H₂PO₄⁻ pathway for Si–O cleavage of the SiO_xN_y model cluster Si(NH₂)₃-OSiH₃ in water, microsolvated by 3 extra waters, 1 mol/L etchant, associative route by r2SCAN-D4/SMD//B3LYP-D4 (remark: this method missed its lab check; in ωB97M-V/SMD it lies below a neighboring minimum, so is no barrier from that side) -> Gibbs energy of the third transition state relative to the separated reactants (H transfer, 25 °C) -19.9 kJ/mol
non-crystalline ZrF₄, reaction Zr(CO)2* + 4 F* → Zr vacancy + ZrF4(CO)2(g) at a top Zr atom (originally bonded to 6 F), 1.39 nm² slab cell by rev-vdW-DF2//r2SCAN+rVV10 (remark: not checked against measurements; one site of one small amorphous model) -> desorption energy of the etch product 2.46 eV
breaking of the Si-Ge bond in a cluster model of SiGe, Si(GeH₃)₃-GeH₃, on reaction with NH₂O⁻ in the aqueous phase, microsolvated by 3 extra waters, 1 mol/L etchant, associative route by ωB97M-V/SMD//B3LYP-D4 (remark: this method missed its lab check; ωB97M-V's barriers for Ge and SiGe are far above those from measured etch rates) -> Gibbs energy barrier at 25 °C (largest rise from the reactants or any minimum reached first) 70.8 kJ/mol, log10 of the Eyring rate per bond in s⁻¹ (25 °C, 1 mol/L of etchant) 0.4, log10 of the second-order Eyring rate constant per bond in L mol⁻¹ s⁻¹ (25 °C, dilute limit) 0.4
amorphous Ga-Zn-O with Ga:Zn = 1:1, O atom (bonded to 2 Ga and 1 Zn; 3.21 Å from the defect) at an O vacancy (charge +2; the missing O was bonded to 2 Ga and 1 Zn; nearest metals Ga at 2.7 Å, Ga at 3.2 Å, Ga at 3.3 Å, Zn at 3.4 Å and Ga at 3.5 Å) by r²SCAN (remark: such values missed their lab check; a learned potential made the glass; includes a lasting rearrangement of the glass; the sign means little, as η is near 1) -> quadrupole coupling C_Q of ¹⁷O -5.00 MHz, field-gradient asymmetry η 0.97
zinc-blende gallium monoarsenide (No. 216), As_Ga–B_Ga, Cs-symmetric defect, net charge +1 by PBEsol at r2SCAN's lattice -> mean distance from B to 4 As neighbours (for the defect's B, 64-site cell, one k-point) 2.151 Å
zinc-blende Si₀.₅Ge₀.₅, W_Si defect, ordered alloy, q = 0, S = 1, approximately Td symmetry by HSE06 -> net spin on all the Ge atoms 0.04 electrons, net spin on all the Si atoms 0.17 electrons, net spin on all the W atoms 1.79 electrons
4H-SiC (P63mc), Mo on Si's site, 4H polytype, charge -1, spin 3/2, on the quasi-cubic site of Si, about Cs symmetry, nucleus: Si with 4 C at 1.85 to 1.92 Å, 3.12 Å from the atom with the most spin by HSE06 (remark: the isotropic part lacks core polarization) -> principal ²⁹Si hyperfine value (smallest in size) -14.9 MHz, principal ²⁹Si hyperfine value (middle in size) -15.7 MHz, principal ²⁹Si hyperfine value (largest in size) -17.5 MHz
Sb at the Σ13 (431) symmetric tilt grain boundary about [1̄11] in bcc Mo, solute coverage of one atom per 1.01 nm² by PBEsol (remark: only its sign in r2SCAN was checked against measurements) -> Rice-Wang change in the work of separation per solute atom (negative if embrittling) (solute left where the cleavage finds it) -1.85 eV
zircon-type hafnium(IV) silicate, La_Hf–N_O, charge-state-specific ground-state geometry by DD-r2SCAN (remark: the supercell may bias an open shell's anisotropy; not checked against measurements) -> slope of the formation energy with tensile biaxial strain in the (001) plane (charge 0) -446 meV/%, slope of the formation energy with tensile strain under uniaxial stress along [100] (charge 0, minimum over orientations) -248 meV/%, slope of the formation energy with tensile strain under uniaxial stress along [100] (charge 0, maximum over orientations) -175 meV/%
amorphous oxide with a metal composition of In:Ga:Zn = 5:1:3, O atom (neighbours Zn at 1.98 Å (which has 4 O), In at 2.19 Å (5 O), In at 2.30 Å (4 O), In at 2.34 Å (6 O); 3.65 Å from the defect) at an O vacancy (charge 0; the missing O was bonded to 2 In and 2 Zn; nearest metals Zn at 1.5 Å, In at 1.9 Å, In at 2.0 Å, Zn at 2.9 Å and Zn at 3.5 Å) by r²SCAN (remark: not checked against measurements; a learned potential made the glass; the structure isn't a minimum in HSE06; with the core hole its sign may differ) -> initial-state O 1s binding-energy shift (relative to its element's mean in the defect-free film) 0.11 eV, initial-state O 1s binding-energy shift (relative to the same atom without the defect) -0.20 eV
arsenic(III) selenide (No. 12), Coᵢ defect by DD-RSH-CAM -> distance from the Co atom to its nearest neighbour, Se (charge +2) 2.56 Å, distance from the Co atom to its nearest neighbour, Se (charge 0) 2.48 Å
monoclinic zirconium oxide (No. 14), C_O–Ca_Zr, charge -1, at a 3-fold site of O, C1 symmetry, atom: the defect's C, with 1 O and 2 Zr as neighbours by r²SCAN -> single-atom (Einstein) wavenumber (stiffest axis, with all other atoms held) 800 cm-1, single-atom (Einstein) wavenumber (middle axis, with all other atoms held) 532 cm-1, single-atom (Einstein) wavenumber (softest axis, with all other atoms held) 370 cm-1
amorphous In-Ga-Zn oxide (In:Ga:Zn = 3:2:1), O atom (bonded to 3 In and 1 Ga; 3.65 Å from the defect) at interstitial H (charge -1; as H on metal; nearest metals In at 1.8 Å, In at 1.9 Å, Ga at 2.9 Å, Ga at 3.0 Å and Ga at 3.1 Å) by r²SCAN (remark: not checked against measurements; a learned potential made the glass; usually not the lowest form at this charge; includes a lasting rearrangement of the glass; without the cell's charged background, about 0.2 eV higher per unit of positive charge; with the core hole its sign may differ) -> initial-state O 1s binding-energy shift (relative to its element's mean in the defect-free film) 0.52 eV, initial-state O 1s binding-energy shift (relative to the same atom without the defect) -0.07 eV
WCl₆/CH₃-covered tetragonal WSi₂(112) (Si-terminated, 4.8 CH₃/nm²), slab cell with a surface area of 1.24 nm² by rev-vdW-DF2 (remark: this method missed its lab check on clean surfaces; includes a transfer of charge that depends on the cell, and is probably overstated; an adsorbed state may be short-lived; it binds differently on the clean surface) -> change in adsorption energy from the clean surface (positive if weaker) 1.32 eV
cyclo[C(O)CH₂CH₂CHCHCH₂CH₂CH](ads) on Pt(111) by RPBE//rev-vdW-DF2 (remark: the same calculation in rev-vdW-DF2 missed its lab check) -> formation energy (against H2O(g), CH4(g) and H2(g)) 10.26 eV
amorphous Ga-Zn-O with Ga:Zn = 1:2, O atom (bonded to 1 Ga and 2 Zn; 3.22 Å from the defect) at an O vacancy (charge +2; the missing O was bonded to 1 Ga and 2 Zn; nearest metals Zn at 2.4 Å, Ga at 2.4 Å, Zn at 3.0 Å, Zn at 3.2 Å and Zn at 3.5 Å) by r²SCAN (remark: such values missed their lab check; a learned potential made the glass) -> quadrupole coupling C_Q of ¹⁷O 5.14 MHz, field-gradient asymmetry η 0.73
an N vacancy near the interface of Si3N4 on GaN(1-100), 2.5 Å into the amorphous Si3N4 from interface 2, at a site bonded to 3 Si by HSE06 (remark: one site in one model; this method missed its lab check) -> isotropic Si-29 hyperfine coupling of the atom with the most spin (charge state 0) -603.8 MHz
bare (0001)-oriented β-Si₃N₄ surface, Si atom (bonded to 4 C) of intact adsorbed SiMe4, surface coverage 0.67 nm⁻² by PBEsol ΔSCF on r2SCAN+rVV10 geometries (remark: its lab check passed, but had no case like this; the surface is metastable, as it has a lower form; at best metastable, as a reacted form is lower) -> core-level Si 2p3/2 binding energy (from the vacuum level of the adsorbate-free surface, calibrated to one measured line) 106.63 eV, core-level Si 2p3/2 binding-energy shift (relative to the substrate's own line) -0.10 eV
beta-gallia, Se_O defect, +2 charge state, on the oxygen site with 3 gallium neighbors between 1.84 and 1.94 Å by r²SCAN (remark: such values missed their lab check, which had only other elements) -> initial-state Ga 2p binding-energy shift from the perfect crystal (one atom 2.4 Å from the defect's centre, the lower in value of 2 sorts there) 0.93 eV, initial-state Ga 2p binding-energy shift from the perfect crystal (one atom 2.4 Å from the defect's centre, the higher in value of 2 sorts there) 1.26 eV, initial-state Ga 2p binding-energy shift from the perfect crystal (one atom 2.7 Å from the defect's centre) 1.14 eV, initial-state Ga 2p binding-energy shift from the perfect crystal (one atom 3.0 Å from the defect's centre) 1.02 eV, initial-state Ga 2p binding-energy shift from the perfect crystal (one atom 3.1 Å from the defect's centre, the lower in value of 2 sorts there) 0.70 eV, initial-state Ga 2p binding-energy shift from the perfect crystal (one atom 3.1 Å from the defect's centre, the higher in value of 2 sorts there) 1.01 eV
cubic Sc2O3 (Ia-3), Al on Sc's site, charge +1, C1 symmetry, atom: the defect's Al, with 5 O as neighbours by PBEsol at r2SCAN's lattice -> single-atom (Einstein) wavenumber (stiffest axis, with all other atoms held) 373 cm-1
rhodium aluminide (No. 221), tensile loading in the [100] direction, uniaxial stress state by r²SCAN (remark: past the first instability in r2SCAN) -> true tensile stress (at 42.5% tensile strain) 40.5 GPa, true tensile stress (at 45% tensile strain) 41.9 GPa, true tensile stress (at 47.5% tensile strain) 43.1 GPa, true tensile stress (at 50% tensile strain) 44.0 GPa, true tensile stress (at 52.5% tensile strain) 44.5 GPa, true tensile stress (at 55% tensile strain) 44.8 GPa
Lu-doped α-PbO₂-type TiO₂ (2 Lu_Ti + 1 V_O per 8 f.u.), most stable configuration found, fully relaxed cell by HSE06 on r2SCAN+rVV10 geometries (remark: the same calculation in r2SCAN+rVV10 missed its lab check; the α-PbO2-type cell is probably only metastable; the α-PbO2-type cell may be better seen as another phase, as it has trigonal-prismatic sites; the α-PbO2-type cell is partly reconstructed; these methods wrongly put other TiO2 phases below rutile; the α-PbO2-type cell's phonons weren't tested) -> energy relative to the rutile phase -13.0 meV per formula unit
(011̄2) surface of GaF₃ with one extra GaF₃ unit, ligand transfer F* + SiCl2(CH3)2 → Cl* + SiFCl(CH3)2, which hands Cl to the added Ga atom (originally bonded to 6 F), 2.01 nm² slab cell by ωB97M-V//r2SCAN+rVV10 (remark: not checked against measurements) -> energy of the most strongly bound state found (relative to the separated reactants) -2.13 eV
gas-phase insertion Ti(CH3)2Cp2 + SiCl2 → Ti(SiCl2CH3)(CH3)Cp2 by ωB97M-V//ωB97X-D3(BJ) -> Eckart tunneling factor at the highest transition state (100 °C) 1, Eckart tunneling factor at the highest transition state (200 °C) 1, Eckart tunneling factor at the highest transition state (300 °C) 1, Eckart tunneling factor at the highest transition state (400 °C) 1